First-principles data

At the transition-state theory on r2SCAN+rVV10 level, the reaction Ru(tmm)(CO)3 → Ru(tmm)(CO)2* + CO (Ru(tmm)(CO)3 = tricarbonyl(trimethylenemethane)ruthenium) at a full inhibitor layer of (3-aminopropyl)triethoxysilane (bound by APTES + H* → SiC7H18NO2* + C2H6O; 1.4 per nm²) on amorphous SiO2 with 4.1 OH per nm² (1.45 nm² cell, gas at 10 Pa) (remark: not checked against measurements; from a constrained structure, not a true saddle; one patch of a glass that a learned potential made; the slab has a lower form; with estimated vibrations) shows a log10 of the attempt frequency for reaction from the adsorbed state in s⁻¹ at 250 °C of 11.9 and a log k (base 10, k in s⁻¹) for the surface reaction from the adsorbed state at 250 °C of -9.3.
At the transition-state theory on r2SCAN+rVV10 level, the reaction MoO2Cl* + H2 → MoHOCl(OH)* on amorphous HfO2 (6.7 OH per nm²) that has undergone O-H* + MoO2Cl2 → O-MoO2Cl* + HCl (10 Pa gas pressure, 1.19 nm² cell) (remark: not checked against measurements; a lower path may exist; one patch of a glass that a learned potential made; with estimated vibrations) shows a log10 of the attempt frequency for reaction from the adsorbed state in s⁻¹ at 250 °C of 10.2 and a log k (base 10, k in s⁻¹) for the surface reaction from the adsorbed state at 250 °C of -2.8.